{"formula": "AgIrMoW", "sg": "Pmm2", "case": "neutral Mo antisite on the W site (next to 6 Ag, 2 Ir and 4 W), relative to the pure elements, supercell of 32 atoms", "xc": "BEEF-vdW", "remark": "doubtful: it includes the strain energy of another functional's geometry", "formation energy [eV]": -0.33}
{"formula": "L12 GeNi3 (111)", "case": "8.1 Å thick", "xc": "PBEsol", "surface energy [J/m²]": 1.94}
{"formula": "ordered CrIn2Se0.5S3.5", "sg": "Cm", "xc": "HSE06", "calculated band gap [eV]": 0.00}
{"formula": "Ge3Hf3Ti2", "sg": "P6_3/mcm", "case": "Si replacing Ge, sublattice concentration 1/12", "xc": "vdW-DF2", "density of states within about 0.4 eV of the Fermi level [states/eV per atom]": 0.655}
{"formula": "GeTa2 (101)", "sg": "I4/mcm", "case": "8.0 Å thick", "xc": "HSE06", "work function [eV]": 3.98}
{"formula": "CdLiRbS2", "sg": "C2/m", "case": "neutral S vacancy defect (5-fold site), 30 atoms per supercell", "xc": "DD-RSH-CAM", "calculated widest gap near the Fermi level [eV]": 2.901, "calculated gap between filled and empty levels [eV]": 2.901}
{"formula": "PdRh2S4", "sg": "I4_1/amd", "case": "neutral S antisite on the Rh site, relative to the pure elements, supercell of 28 atoms", "xc": "r2SCAN", "formation energy [eV]": 2.47}
{"formula": "F6TaTl", "sg": "R-3", "case": "Zn replacing Tl, sublattice concentration 1/4", "xc": "RS-DDH", "remark": "doubtful", "calculated widest gap near the Fermi level [eV]": 4.197}
{"formula": "Sr2Au3Ag", "sg": "Cm", "case": "(010) surface, 4.7 Å film", "xc": "HSE06", "calculated band gap [eV]": 0.00}
{"formula": "Ga2IrRuSr", "sg": "I-4m2", "case": "neutral Ir antisite on the Ga site, 25 atoms per supercell", "xc": "r2SCAN", "remark": "doubtful: the average over energy may be far from the value at the Fermi level itself, and can even change the other way", "density of states within about 0.4 eV of the Fermi level [states/eV per atom]": 0.674}
{"formula": "BaF6Os", "sg": "R-3m", "xc": "r2SCAN", "largest spin moment on one atom [μB]": 1.210}
{"formula": "La3MgO", "sg": "Pm-3m", "case": "neutral Mg vacancy defect, relative to the pure elements, supercell of 40 atoms", "xc": "HSE06", "remark": "doubtful: it includes the strain energy of another functional's geometry", "formation energy [eV]": 2.19}